According to rev-vdW-DF2//r²SCAN+rVV10, the ligand transfer F* + B(CH3)3 → CH3* + BF(CH3)2, which hands CH3 to a top Al atom (originally bonded to 6 F) on α-AlF3(01-12) at its sixfold site (1.92 nm² cell) (remark: not checked against measurements) has an energy of the deepest well located, relative to the separated reactants of -0.78 eV and a ΔE (most strongly bound state found → separated products) of 1.21 eV.